Relaxed structures from a DFT study of the aqueous equilibrium [WO2(C3H3O4)2(H2O)] ⇌ [WO2(C3H3O4)2(OH)]⁻ + H⁺; ligand, in any protonation state: malonate

They can include metastable forms and fragments. Learned potentials proposed many of the starting structures.

A dissolved species (6 C, 8 H, 11 O and 1 W atoms, singlet), relaxed in B3LYP-D4 in a continuum of water:
26
pbc="F F F"
W -2.372 0.5 0.088
O 2.314 -1.692 -0.769
C 1.584 -2.533 -0.039
O 1.147 -3.583 -0.465
C 1.355 -2.031 1.37
C 0.166 -1.114 1.449
O -0.551 -0.891 0.463
O -0.052 -0.594 2.62
H 2.235 -1.488 1.745
H 1.168 -2.885 2.038
O -0.625 1.96 0.169
C 0.367 2.084 -0.558
O 1.264 3.008 -0.331
C 0.673 1.201 -1.724
C -0.525 0.611 -2.449
O -1.591 0.324 -1.742
O -0.468 0.372 -3.645
H 1.328 1.715 -2.436
H 1.242 0.343 -1.315
O -3.346 -0.928 0.049
O -2.194 0.726 2.018
O -3.469 1.79 -0.242
H -2.214 1.643 2.343
H 2.416 -2.04 -1.676
H 1.037 3.524 0.47
H -0.889 -0.021 2.567

A dissolved species with 12 outer waters (6 C, 32 H, 23 O and 1 W atoms, singlet), relaxed in B3LYP-D4 in a continuum of water:
62
pbc="F F F"
W -2.659 0.34 -0.128
O 2.265 -1.697 0.035
C 1.404 -2.491 0.615
O 1.027 -3.559 0.143
C 0.881 -1.959 1.933
C -0.337 -1.103 1.726
O -0.893 -1.007 0.624
O -0.762 -0.481 2.791
H 1.64 -1.357 2.453
H 0.593 -2.794 2.59
O -0.918 1.706 -0.005
C 0.197 1.722 -0.555
O 1.134 2.506 -0.134
C 0.56 0.828 -1.701
C -0.589 0.223 -2.476
O -1.687 -0.072 -1.844
O -0.454 -0.036 -3.671
H 1.251 1.343 -2.38
H 1.123 -0.017 -1.261
O -3.618 -1.098 -0.113
O -2.734 0.803 1.746
O -3.704 1.564 -0.771
H -2.605 1.78 1.992
H 2.616 -2.004 -0.921
H 0.856 2.991 0.756
H -1.587 0.062 2.536
O -2.321 3.305 2.345
H -2.546 3.526 3.262
H -1.349 3.455 2.271
O -4.761 -0.442 3.251
H -4.06 0.008 2.733
H -4.533 -0.257 4.174
O 3.227 -2.175 -2.212
H 2.517 -2.216 -2.908
H 3.685 -1.306 -2.332
O 3.479 0.79 0.409
H 2.97 -0.048 0.377
H 2.815 1.483 0.241
O 3.692 0.955 3.168
H 3.692 0.881 2.183
H 3.973 0.083 3.486
O -0.492 -3.619 -2.242
H -0.725 -4.539 -2.436
H 0.044 -3.66 -1.423
O 1.204 -2.37 -4.002
H 0.798 -1.486 -4.063
H 0.571 -2.873 -3.432
O 1.119 1.624 3.78
H 2.044 1.326 3.585
H 0.551 0.867 3.552
O 4.38 0.318 -2.216
H 5.348 0.343 -2.27
H 4.167 0.56 -1.286
O 0.453 3.522 2.076
H 0.741 2.834 2.756
H 0.89 4.353 2.318
O -6.358 0.888 -1.514
H -5.447 1.149 -1.266
H -6.812 1.728 -1.68
O -2.378 -1.753 -4.827
H -1.729 -1.143 -4.416
H -1.849 -2.299 -5.427

A dissolved species (6 C, 7 H, 11 O and 1 W atoms, charge -1, singlet), relaxed in B3LYP-D4 in a continuum of water:
25
pbc="F F F"
W 0.417 2.066 1.024
O -2.365 -0.091 3.309
C -1.853 0.352 2.289
O -0.774 1.096 2.337
C -2.419 0.038 0.919
C -2.332 1.147 -0.108
O -1.253 1.892 -0.097
O -3.217 1.323 -0.935
H -3.455 -0.305 1.013
H -1.818 -0.8 0.521
O 0.718 -0.058 0.352
C 1.032 -0.547 -0.776
O 1.391 0.149 -1.763
C 0.933 -2.054 -0.901
C 1.488 -2.715 -2.152
O 1.563 -3.929 -2.247
O 1.873 -1.931 -3.146
H -0.138 -2.316 -0.844
H 1.398 -2.524 -0.022
O 0.17 3.66 1.602
O 1.316 2.472 -0.566
O 1.886 1.625 2.137
H 1.758 -0.973 -2.854
H 1.436 1.7 -1.198
H 2.247 0.723 2.107

A dissolved species (6 C, 7 H, 11 O and 1 W atoms, charge -1, singlet), relaxed in B3LYP-D4 in a continuum of water:
25
pbc="F F F"
W 2.086 -1.065 -0.98
O -4.686 -0.182 0.132
C -3.663 -0.131 -0.533
O -3.68 0.337 -1.769
C -2.332 -0.595 0.034
C -1.11 -0.556 -0.865
O -0.039 -1.012 -0.353
O -1.189 -0.091 -2.029
H -2.116 0.02 0.924
H -2.461 -1.621 0.413
O 2.227 -1.187 1.042
C 1.854 -0.571 2.127
O 2.095 -1.02 3.241
C 1.066 0.724 1.989
C 1.411 1.574 0.806
O 1.766 1.133 -0.288
O 1.28 2.863 1.014
H 1.137 1.306 2.915
H 0.006 0.437 1.86
O 1.409 -0.352 -2.611
O 2.019 -2.781 -1.247
O 3.755 -0.656 -1.244
H -2.742 0.282 -2.138
H 1.481 3.364 0.198
H 0.427 -0.221 -2.636

A dissolved species (6 C, 9 H, 12 O and 1 W atoms, charge -1, singlet), relaxed in B3LYP-D4 in a continuum of water:
28
pbc="F F F"
W -0.659 0.481 2.529
O 1.856 -2.161 2.489
C 1.523 -1.575 1.452
O 0.942 -0.423 1.429
C 1.775 -2.204 0.085
C 0.96 -1.501 -0.973
O 1.669 -0.738 -1.78
O -0.26 -1.607 -1.051
H 1.483 -3.263 0.133
H 2.851 -2.149 -0.135
O -1.09 1.192 0.661
C -0.42 1.692 -0.338
O 0.712 2.153 -0.267
C -1.222 1.679 -1.636
C -0.368 1.907 -2.854
O 0.444 1.096 -3.279
O -0.577 3.073 -3.447
H -2.005 2.447 -1.558
H -1.711 0.7 -1.734
O 0.248 1.866 3.05
O -0.174 -0.837 3.841
O -2.266 0.758 3.139
O -1.619 -1.39 1.404
H 1.09 -0.169 -2.367
H 0 3.16 -4.232
H 0.644 -1.349 3.65
H -2.577 -1.296 1.287
H -1.25 -1.54 0.503

A dissolved species (6 C, 5 H, 10 O and 1 W atoms, charge -1, singlet), relaxed in B3LYP-D4 in a continuum of water:
22
pbc="F F F"
W 1.585 0.388 0.977
O 0.954 0.469 -1.038
C 0.082 1.147 -1.716
O -0.099 0.975 -2.922
C -0.754 2.165 -0.954
C -0.059 2.887 0.18
O 0.707 2.171 0.98
O -0.229 4.08 0.385
H -1.587 1.599 -0.499
H -1.183 2.896 -1.648
O 1.783 -1.553 0.573
C 1.086 -2.595 0.187
O 1.592 -3.702 0.102
C -0.367 -2.378 -0.208
C -1.124 -1.377 0.612
O -0.626 -0.363 1.101
O -2.399 -1.652 0.75
H -0.894 -3.338 -0.232
H -0.357 -1.977 -1.24
O 1.519 0.253 2.709
O 3.219 0.849 0.651
H -2.85 -0.943 1.252

A dissolved species (6 C, 7 H, 11 O and 1 W atoms, charge -1, singlet), relaxed in B3LYP-D4 in a continuum of water:
25
pbc="F F F"
W -1.779 -0.93 0.603
O 3.929 -0.095 2.313
C 3.934 -0.058 0.981
O 4.852 -0.479 0.305
C 2.677 0.571 0.422
C 1.451 -0.296 0.564
O 0.32 0.206 0.561
O 1.667 -1.577 0.645
H 2.818 0.755 -0.654
H 2.48 1.533 0.915
O -1.374 -0.916 -1.393
C -1.689 -0.173 -2.425
O -1.194 -0.378 -3.528
C -2.72 0.915 -2.215
C -2.571 1.718 -0.934
O -2.252 1.065 0.141
O -2.784 2.93 -0.928
H -3.699 0.404 -2.144
H -2.746 1.581 -3.083
O -0.76 -2.37 0.751
O -3.386 -1.548 0.56
O -1.758 -0.303 2.412
H 4.746 -0.52 2.639
H 0.763 -2.057 0.703
H -0.925 0.023 2.79

A dissolved species (6 C, 5 H, 10 O and 1 W atoms, charge -1, singlet), relaxed in B3LYP-D4 in a continuum of water:
22
pbc="F F F"
W 0.938 0.086 -0.47
O -0.928 -0.221 -1.168
C -1.673 -1.234 -1.54
O -2.853 -1.095 -1.825
C -0.982 -2.579 -1.652
C 0.098 -2.883 -0.637
O 0.879 -1.88 -0.274
O 0.279 -4.006 -0.2
H -0.48 -2.579 -2.638
H -1.726 -3.383 -1.653
O -0.025 0.167 1.403
C -0.389 1.096 2.232
O -0.978 0.859 3.285
C -0.015 2.526 1.865
C -0.07 2.866 0.395
O 0.497 2.003 -0.444
O -0.559 3.899 -0.024
H 1.039 2.653 2.175
H -0.626 3.236 2.433
O 2.505 0.13 0.585
O 1.691 0.203 -2.004
H 3.378 0.134 0.156

A dissolved species (6 C, 5 H, 10 O and 1 W atoms, charge -1, singlet), relaxed in B3LYP-D4 in a continuum of water:
22
pbc="F F F"
W 0.486 -1.38 0.255
O 0.9 1.55 -1.232
C 0.908 1.594 -0.012
O 0.773 0.539 0.762
C 1.035 2.905 0.748
C 1.471 2.724 2.181
O 0.739 2.835 3.146
O 2.767 2.421 2.284
H 1.741 3.552 0.209
H 0.044 3.383 0.736
O -1.293 -0.571 -0.326
C -2.257 -0.905 -1.152
O -3.281 -0.243 -1.239
C -2.027 -2.125 -2.024
C -1.342 -3.295 -1.35
O -0.38 -3.008 -0.498
O -1.639 -4.452 -1.601
H -1.353 -1.801 -2.839
H -2.97 -2.452 -2.473
O 0.726 -1.999 1.848
O 1.951 -1.557 -0.644
H 3.003 2.285 3.222

A dissolved species (6 C, 7 H, 11 O and 1 W atoms, charge -1, singlet), relaxed in B3LYP-D4 in a continuum of water:
25
pbc="F F F"
W -1.103 -0.342 1.433
O 0.729 0.552 1.44
C 1.977 0.171 1.339
O 2.877 0.987 1.161
C 2.29 -1.299 1.533
C 1.332 -2.302 0.912
O 0.066 -2.028 0.978
O 1.759 -3.346 0.42
H 3.313 -1.502 1.198
H 2.251 -1.476 2.624
O -0.956 0.047 -0.56
C -0.05 0.088 -1.503
O 1.079 -0.373 -1.4
C -0.534 0.775 -2.766
C -0.749 2.256 -2.556
O -0.385 2.88 -1.577
O -1.367 2.824 -3.592
H 0.202 0.65 -3.574
H -1.481 0.323 -3.1
O -0.812 -0.906 3.228
O -1.901 1.134 1.786
O -2.568 -1.482 1.049
H -1.452 3.785 -3.438
H -1.048 -0.296 3.946
H -3.47 -1.12 1.019

A dissolved species with 12 outer waters (6 C, 31 H, 23 O and 1 W atoms, charge -1, singlet), relaxed in B3LYP-D4 in a continuum of water:
61
pbc="F F F"
W 1.794 1.052 0.128
O -1.665 -0.853 1.579
C -0.887 -0.412 0.72
O 0.207 0.181 1.07
C -1.177 -0.602 -0.746
C -0.712 0.514 -1.657
O 0.428 1.079 -1.385
O -1.375 0.846 -2.638
H -2.244 -0.793 -0.895
H -0.624 -1.508 -1.054
O 1.971 -1.093 -0.572
C 2.5 -1.589 -1.617
O 3.201 -0.924 -2.423
C 2.248 -3.064 -1.856
C 2.776 -3.696 -3.133
O 2.548 -4.865 -3.399
O 3.498 -2.943 -3.946
H 1.162 -3.245 -1.807
H 2.675 -3.625 -1.008
O 1.521 2.659 0.657
O 3.086 1.376 -1.183
O 2.875 0.472 1.525
H 3.557 -2.018 -3.552
H 3.282 0.597 -1.787
H 3.274 -0.459 1.709
O -5.562 3.178 -3.04
H -4.987 2.525 -2.572
H -5.634 2.836 -3.943
O -5.362 -0.835 -0.978
H -5.412 -1.453 -1.723
H -4.885 -1.33 -0.265
O -4.058 -2.108 1.057
H -3.853 -3.03 0.838
H -3.181 -1.68 1.201
O -0.089 -1.99 3.585
H -0.594 -2.677 4.045
H -0.745 -1.527 3.021
O -2.282 2.373 0.359
H -2.533 2.091 1.264
H -2.966 2.017 -0.251
O -2.736 1.4 2.961
H -2.401 0.52 2.699
H -3.66 1.249 3.211
O -3.972 1.412 -1.647
H -4.459 0.58 -1.419
H -3.184 1.124 -2.15
O 3.853 -1.838 2.006
H 3.03 -2.393 1.917
H 4.122 -1.911 2.934
O 4.233 2.566 2.787
H 3.773 1.787 2.406
H 5.046 2.208 3.176
O 4.699 4.163 0.555
H 5.658 4.232 0.44
H 4.583 3.595 1.352
O 1.479 -2.988 1.512
H 0.906 -2.65 2.24
H 1.399 -2.337 0.786
O -0.988 4.65 -0.398
H -1.485 3.849 -0.102
H -1.673 5.305 -0.595

A dissolved species with 12 outer waters (6 C, 31 H, 23 O and 1 W atoms, charge -1, singlet), relaxed in B3LYP-D4 in a continuum of water:
61
pbc="F F F"
W 0.917 2.094 0.341
O -1.937 -0.178 2.374
C -1.444 0.419 1.413
O -0.433 1.221 1.575
C -1.998 0.196 0.026
C -1.726 1.235 -1.04
O -0.721 2.044 -0.884
O -2.441 1.289 -2.041
H -3.079 0.024 0.097
H -1.561 -0.752 -0.334
O 0.979 -0.013 -0.343
C 1.385 -0.57 -1.407
O 2.022 0.03 -2.312
C 1.059 -2.043 -1.537
C 1.38 -2.739 -2.844
O 1.02 -3.891 -3.053
O 2.071 -2.076 -3.749
H -0.009 -2.188 -1.317
H 1.594 -2.579 -0.734
O 0.692 3.712 0.877
O 1.922 2.429 -1.221
O 2.273 1.547 1.477
H 2.229 -1.141 -3.403
H 2.089 1.619 -1.79
H 2.723 0.601 1.472
O -0.722 5.534 -0.92
H -0.374 5.013 -0.174
H -0.237 5.164 -1.696
O 1.569 -2.349 2.549
H 1.003 -1.804 3.15
H 0.956 -2.925 2.04
O -0.043 8.18 -0.565
H 0.92 8.205 -0.466
H -0.255 7.222 -0.692
O -0.219 -4.124 1.35
H -0.156 -4.939 1.871
H -0.364 -4.423 0.411
O 0.1 -0.746 4.237
H -0.666 -0.494 3.679
H 0.644 0.074 4.289
O -2.682 -2.839 1.665
H -2.505 -1.919 1.944
H -1.799 -3.274 1.647
O -3.7 -1.109 -2.73
H -4.66 -0.978 -2.723
H -3.324 -0.235 -2.475
O 3.349 -0.726 1.46
H 2.679 -1.372 1.836
H 4.109 -0.755 2.061
O 0.749 4.344 -2.948
H 1.448 4.921 -3.29
H 1.216 3.687 -2.389
O -0.852 -4.875 -1.173
H -0.203 -4.569 -1.841
H -1.632 -4.274 -1.263
O -3.073 -3.265 -1.067
H -3.003 -2.979 -0.128
H -3.254 -2.458 -1.599
O 1.623 1.593 4.249
H 1.896 1.663 3.311
H 2.454 1.537 4.745

A dissolved species with 12 outer waters (6 C, 31 H, 23 O and 1 W atoms, charge -1, singlet), relaxed in B3LYP-D4 in a continuum of water:
61
pbc="F F F"
W 1.398 -0.379 -1.88
O -5.023 0.211 -0.114
C -4.101 0.576 -0.837
O -4.31 0.852 -2.107
C -2.699 0.755 -0.299
C -1.579 0.647 -1.317
O -0.469 0.217 -0.878
O -1.782 1.001 -2.506
H -2.653 1.779 0.118
H -2.537 0.061 0.532
O 1.653 -1.166 -0.012
C 1.772 -0.806 1.221
O 1.913 -1.645 2.118
C 1.684 0.66 1.595
C 2.032 1.667 0.538
O 1.966 1.431 -0.677
O 2.375 2.836 0.974
H 2.268 0.847 2.504
H 0.626 0.847 1.859
O 0.852 0.923 -3.182
O 0.681 -1.825 -2.513
O 3.075 -0.474 -2.345
H -3.418 1.043 -2.536
H 2.547 3.519 0.181
H -0.128 1.063 -3.192
O 2.803 4.46 -0.888
H 2.234 5.241 -0.805
H 2.57 4.046 -1.767
O -2.668 -2.474 -1.859
H -2.204 -2.434 -0.993
H -3.561 -2.805 -1.631
O 4.426 2.994 2.967
H 3.631 3.03 2.402
H 4.085 2.941 3.873
O 0.405 -3.975 1.725
H 1.024 -3.226 1.881
H 0.28 -4.38 2.596
O 4.058 -1.278 3.828
H 3.823 -0.793 4.633
H 3.21 -1.401 3.347
O -4.352 -2.225 1.405
H -4.673 -2.758 0.643
H -4.534 -1.31 1.119
O 2.282 3.302 -3.258
H 1.745 2.475 -3.226
H 1.837 3.87 -3.905
O -1.62 -2.316 0.731
H -1.041 -2.992 1.145
H -2.51 -2.39 1.137
O -7.027 -1.318 -1.298
H -7.184 -1.027 -2.209
H -6.402 -0.655 -0.926
O -5.228 -3.358 -1.004
H -5.952 -2.709 -1.195
H -5.607 -4.237 -1.152
O 5.302 0.494 2.043
H 5.03 1.371 2.394
H 4.881 -0.153 2.653
O 5.233 0.617 -0.733
H 4.438 0.24 -1.154
H 5.123 0.495 0.237

A dissolved species with 12 outer waters (6 C, 31 H, 23 O and 1 W atoms, charge -1, singlet), relaxed in B3LYP-D4 in a continuum of water:
61
pbc="F F F"
W 1.297 -0.655 -0.721
O -5.417 -0.017 0.394
C -4.445 -0.241 -0.314
O -4.512 -0.119 -1.626
C -3.131 -0.704 0.282
C -1.901 -0.63 -0.602
O -0.783 -0.684 -0.001
O -2.026 -0.548 -1.85
H -2.953 -0.167 1.223
H -3.263 -1.767 0.556
O 1.538 -0.921 1.273
C 1.156 -0.402 2.401
O 1.374 -0.967 3.47
C 0.399 0.914 2.378
C 0.689 1.823 1.22
O 0.998 1.406 0.091
O 0.567 3.087 1.462
H 0.541 1.443 3.327
H -0.674 0.656 2.305
O 0.516 0.074 -2.295
O 1.235 -2.369 -1.039
O 2.96 -0.209 -1.034
H -3.59 -0.291 -2.007
H 0.753 3.664 0.617
H -0.445 -0.163 -2.403
O -6.987 0.557 -3.131
H -6.088 0.317 -2.846
H -7.448 0.693 -2.273
O -0.34 -3.914 0.951
H 0.329 -3.877 1.67
H 0.072 -3.402 0.231
O 3.229 -3.794 0.455
H 2.518 -3.427 -0.108
H 3.936 -3.104 0.412
O 3.639 4.095 -1.078
H 3.878 3.312 -0.517
H 4.22 4.811 -0.78
O 1.052 4.463 -0.621
H 2.036 4.4 -0.803
H 0.839 5.406 -0.553
O 1.779 -3.742 2.838
H 2.388 -3.743 2.064
H 1.718 -2.8 3.103
O -2.474 2.587 -0.36
H -2.007 2.794 0.462
H -1.777 2.641 -1.056
O 4.195 1.871 0.405
H 3.722 1.911 1.25
H 3.755 1.146 -0.09
O 5.028 -1.724 0.156
H 5.245 -1.276 0.988
H 4.377 -1.135 -0.28
O -0.484 2.81 -2.303
H 0.098 3.415 -1.793
H -0.021 1.95 -2.291
O -7.931 0.796 -0.5
H -7.041 0.541 -0.166
H -8.051 1.714 -0.212
O 4.08 -6.253 -0.458
H 3.861 -6.876 0.251
H 3.772 -5.377 -0.124
